Computed values

When F on O's site next to P on Si's site in ZrSiO4 in I41/amd (charge +1, spin 1/2, about Cs symmetry, nucleus: P with 3 O at 1.54 Å, part of the defect and with the most spin) is calculated with r²SCAN on HSE06 geometries (remark: this charge is never the stable one), the spin-up minus spin-down electron count in the atom's Voronoi cell is 0.494 electrons.
We ran DFT-HSE06 on the Co_{Si} defect in 3C-silicon carbide (μ_tot(q = 0) = 3 μB, μ_tot(q = -1) = 4 μB, q = 0 in a metastable atomic configuration) (remark: the spin is unsure; such barriers missed their lab check, and real ones can be far lower) and found that its classical electron capture barrier at charge 0 from the configuration coordinate diagram is 0.81 eV, its Marcus barrier for conduction-band electron capture by the 0 charge state is 0.90 eV and its hole capture barrier from Marcus theory (initial charge state -1) is 0.39 eV.
We ran r²SCAN + T-matrix and Boltzmann transport on interstitial Mg in wurtzite ZnO in P63mc (charge +2, no free-carrier scattering, 1e20 defects/cm³, 300 K, relaxation-time approximation) (remark: this method missed its lab check on dopants that give free carriers; the defect's scattering is probably a little low; rough, as an atom is too loosely held to be harmonic) and found that its phonon frequency at 50% cumulative lattice thermal conductivity is 1.9 THz and its MFP at the 50% point of the phonon thermal conductivity accumulation function is 110 nm.
When gaseous Zr(O)H (name: hydridooxozirconium) is calculated with r²SCAN-D4//ωB97X-D3(BJ), the adiabatic electron affinity is 1.14 eV.
We ran DFT-r2SCAN on a nearest-neighbor C_{O}–Zn_{Al} pair in sapphire (alumina) (charge +1, C1 symmetry, atom: the defect's C, with 2 O, 1 Zn and 2 Al as neighbours) and found that its ωE (stiffest axis, all other atoms clamped) is 802 cm^-1, its Einstein wavenumber along the intermediate principal axis (all other atoms fixed) is 703 cm^-1 and its single-atom vibrational frequency in the softest direction with all other atoms frozen is 567 cm^-1.
When the reaction MoCp2Cl2(g) + 6 HCHO(g) → Mo(s) + 5 C2H2(g) + 6 CO(g) + 5 H2(g) + 2 HCl(g) is calculated with ωB97M(2) with measured sublimation enthalpies (remark: the same calculation in ωB97M-V missed its lab check), the ΔH_298K for the reaction is 10.54 eV.
When an O atom (bonded to 1 In, 1 Ga and 1 Zn; 3.22 Å from the defect) at an O vacancy with one H 2.1 Å away (charge -1; as H on metal; the missing O was bonded to 1 Ga and 3 Zn; the metals nearest to the vacant site are Ga at 1.7 Å, Zn at 1.8 Å, Zn at 2.0 Å, Zn at 2.6 Å and Zn at 2.7 Å) in a-InGaZnO4 cooled at a rate of 270 × 10¹² K/s is calculated with LAK on r²SCAN geometries (remark: such values missed their lab check; a learned potential made the glass; it may ionize in a larger cell; metals trap two of the electrons, and in HSE06 such forms are almost never as stable as charge +1; includes a lasting rearrangement of the glass), the C_Q(¹⁷O) is 3.86 MHz.
When a free-standing (101) film of 8 cation layers cut from polar orthorhombic (Pca21) ZrO2 (polar axis c, with 1 HF taken up on each face per 37 Å² cell) is calculated with r²SCAN+rVV10 (remark: not checked against measurements), the total energy of the corresponding bulk phase relative to the bulk m-phase (P21/c) is 34.8 meV per cation.
We ran PBEsol at r²SCAN's lattice on the N_{i} defect in AlN (aluminum nitride) (charge state -1, Cs symmetry) and found that its N–N bond length at the defect is 1.498 Å.
When the Cu_{i} defect in alpha-gallium oxide in R-3c (charge state +1, free-carrier scattering neglected, defect concentration 1 × 10²⁰ cm⁻³, directionally averaged) is calculated with HSE06 (partly with r²SCAN force constants) + T-matrix and Boltzmann transport (remark: the same calculation in r2SCAN missed its lab check on dopants that give free carriers; the defect's scattering is probably a little low; rough, as an atom is too loosely held to be harmonic), the 300 K lattice thermal conductivity with phonon MFPs boundary-limited to 20 nm is 5.03 W/mK, the 300 K lattice thermal conductivity with phonon MFPs boundary-limited to 100 nm is 7.23 W/mK and the 300 K lattice thermal conductivity with phonon MFPs boundary-limited to 1000 nm is 10.2 W/mK.
When the reactant complex of the gas-phase protolysis Ti(NH2)2Cl2 + NH3 → Ti(NH2)3Cl + HCl (singlet) is calculated with ωB97M-V//ωB97X-D3(BJ) (remark: not checked against measurements), the enthalpy minus the summed enthalpies of the isolated reactants, all at 298 K is -59.1 kJ/mol.
We ran rev-vdW-DF2 on a parallel bilayer of CdI2-type ZnBr2 on HfSe2 midway between AbC AbC and AbC BcA stacking (atomic planes listed from the bottom, A/B/C for anions, layers strained to share one in-plane unit cell) (remark: not checked against measurements; sensitive to the choice of valence shells) and found that its bilayer energy minus that of the AbC AbC stacking sequence is 18.17 meV per unit cell and its interlayer spacing d (between the facing atomic planes) is 3.280 Å.